Calculated properties

hydroxylated monoclinic HfO2(-111), with 2.3 terminal OH and 2.3 bridging OH per nm², Hf atom (in C4H13HfN2O; bonded to O and 2 N, and to 2 O of the surface) of the adsorbed product of the step O-Hf(NMe2)3* + H2O → O-Hf(NMe2)2(OH)* + HNMe2 (earlier: Hf(NMe2)4 binds at O-H and loses NMe2 as HNMe2), coverage 0.76 per nm² | HSE06 ΔSCF on r2SCAN+rVV10 geometries (remark: its lab check passed, but had no case like this; the product may have lower forms; less sure for a transition metal in a compound) | hafnium 4f7/2 core-electron binding energy shift (ΔCEBE) from the same level in the substrate -0.38 eV